tetragonal AlGeTaO6 (P4_2nm)
functional: OFR2
hole eff. mass (directional harmonic avg.): 1.650 m0